Calculated properties

When the (11-20) surface plane of β-uranium disilicide (t_film = 6.0 Å) is calculated with PBEsol, the specific surface energy is 1.54 J m-2. We ran r2SCAN+D3(BJ) on the (001) surface plane of aragonite (calcium carbonate) (t_film = 11.9 Å) and found that its E_vac − E_VBM is 5.26 eV. We ran r2SCAN+SOC on the (11-20) surface of La3Bi2S (P-3m1) (8.9 Å film) and found that its near-Fermi-level density of states (DOS, window half-width ≈ 0.2 eV) is 0.408 states/eV per atom. When the (11-20) surface plane of ZrFeSb (P63mc) (t_film = 6.5 Å) is calculated with PBEsol, the work function φ is 4.10 eV. We ran MVS on the (100) surface plane of ordered Ga0.5Al0.5Sb (Pca21) (t_film = 15.0 Å) and found that its EA is 4.16 eV. When Hf2FeCo3Ni3 (P1) is calculated with r²SCAN, the net magnetization is 0.80 μ_B/atom. When P_Se[0] (site 2 of 2) in Y6GeP2Se3 (P-1) (supercell of 36 atoms) is calculated with PBEsol (remark: doubtful: it relaxed to a cell whose proportions differ from the given one's by over 8%), the near-Fermi-level density of states (DOS, window half-width ≈ 0.4 eV) is 0.263 states/eV per atom. We ran AM05 on Bi_Ca in SrCaNb2O6 (I-42m) (on 1 of 4 sublattice sites) and found that its near-Fermi-level density of states (DOS, window half-width ≈ 0.4 eV) is 0.334 states/eV per atom. We ran HSE06 on Cu_Ir (11-fold site) in Ir3Si2 (P-3m1) (on 1 of 18 sublattice sites) and found that its near-Fermi-level density of states (DOS, window half-width ≈ 0.4 eV) is 0.178 states/eV per atom. We ran PBEsol on a (100) slab of RuAl8 (~13 Å slab cut parallel to {110} of the cubic parent structure, with Ga occupying the outermost Al sites) and found that its work function φ is 4.22 eV. We ran r²SCAN on the (100) surface of Fe2Ir (C2/m) (4.2 Å film) and found that its net magnetization is 2.47 μ_B/atom. We ran r2SCAN+rVV10 on the (110) surface plane of ZrWO4 (I41/amd) (t_film = 5.2 Å) and found that its specific surface energy is 1.65 J m-2. We ran LDA on the (110) surface of Rb2TcCl2I4 (C2/m) (6.1 Å film) (remark: doubtful: it includes the strain energy of another functional's geometry) and found that its specific surface energy is 0.16 J m-2. We ran MS-B86bl on the (10-10) surface plane of Hf2Fe3Sn (P63/mmc) (t_film = 13.1 Å) and found that its net magnetization is 0.78 μ_B/atom. We ran vdW-DF-C09 on a (010) slab of IrNiO4 (approximately 12 Å in thickness, {110}-oriented in the parent tetragonal frame, sulfur in place of the outermost oxygen) and found that its net magnetization is 0.09 μ_B/atom. We ran r2SCAN+D3(BJ) on a sheet of HfSeTe (Cm) (1 layer) (remark: doubtful: the gap is so narrow that the bands may be crossed or inverted) and found that its calculated VBM–CBM gap is 0.14 eV.